- hexagonal ordered Mg1.5Cd1.5Rh (P-62m): DFT-r2SCAN electric field gradient V_zz at Mg 2.09 ×10²¹ V/m², asymmetry parameter of the electric field gradient at Mg 0.54, magnitude of C_Q(Mg) 10.0 MHz, position of the highest-frequency peak in the magnesium NQR spectrum 2.87 MHz, electric field gradient V_zz at Rh -2.64 ×10²¹ V/m², asymmetry parameter of the electric field gradient at Rh 0.00
- NaReBr6 (C2/m): r2SCAN+rVV10 electric field gradient V_zz at Na 1.04 ×10²¹ V/m², asymmetry parameter of the electric field gradient at Na 0.45, magnitude of C_Q(Na) 2.61 MHz, position of the highest-frequency peak in the sodium NQR spectrum 1.35 MHz, electric field gradient V_zz at Re 7.92 ×10²¹ V/m², asymmetry parameter of the electric field gradient at Re 0.45
- NaHF2 (Pnnm): DFT-r2SCAN electric field gradient V_zz at Na -0.184 ×10²¹ V/m², asymmetry parameter of the electric field gradient at Na 0.95, magnitude of C_Q(Na) 0.462 MHz, position of the highest-frequency peak in the sodium NQR spectrum 0.263 MHz, electric field gradient V_zz at H 0.81 ×10²¹ V/m², asymmetry parameter of the electric field gradient at H 0.06
- CsV2TeO8 (P-3): DFT-r2SCAN electric field gradient V_zz at Cs 4.12 ×10²¹ V/m², asymmetry parameter of the electric field gradient at Cs 0.00, magnitude of C_Q(Cs) 0.341 MHz, position of the highest-frequency peak in the cesium NQR spectrum 0.073 MHz, electric field gradient V_zz at V -1.33 ×10²¹ V/m², asymmetry parameter of the electric field gradient at V 0.00
- SrAg2NpBr8 (P-1): r2SCAN+U electric field gradient V_zz at Ag -7.01 ×10²¹ V/m², asymmetry parameter of the electric field gradient at Ag 0.64, electric field gradient V_zz at Sr 4.77 ×10²¹ V/m², asymmetry parameter of the electric field gradient at Sr 0.78, magnitude of C_Q(Sr) 35.2 MHz, position of the highest-frequency peak in the strontium NQR spectrum 5.56 MHz
- monoclinic C10H6N4O4S2 (P21/c): r2SCAN+rVV10 electric field gradient V_zz at S -23.0 ×10²¹ V/m², asymmetry parameter of the electric field gradient at S 0.91, magnitude of C_Q(S) 38.6 MHz, position of the highest-frequency peak in the sulfur NQR spectrum 21.8 MHz
- tetragonal YZr2Co2 (I4/mmm): DFT-r2SCAN electric field gradient V_zz at Co -0.19 ×10²¹ V/m², asymmetry parameter of the electric field gradient at Co 0.00, magnitude of C_Q(Co) 1.92 MHz, position of the highest-frequency peak in the cobalt NQR spectrum 0.412 MHz
- KTi3Si2O(PO4)6 (P-31c): r2SCAN+U electric field gradient V_zz at P 4.03 ×10²¹ V/m², asymmetry parameter of the electric field gradient at P 0.19